{"formula": "Ru4Zn2GaGe", "sg": "P4/mmm", "xc": "r²SCAN+D3(BJ)-ATM", "average volume per atom [Å³/atom]": 13.3}
{"formula": "AlNb2GaSb2", "sg": "P-4m2", "xc": "GGA-PBEsol", "average volume per atom [Å³/atom]": 19.0}
{"formula": "MgSc2GeO6", "sg": "P-3m1", "case": "(0001)-plane biaxial strain: -0.8%", "xc": "LDA+SOC", "average volume per atom [Å³/atom]": 11.2}
{"formula": "Fe7Mn", "sg": "Im-3m", "xc": "LDA", "average volume per atom [Å³/atom]": 10.4}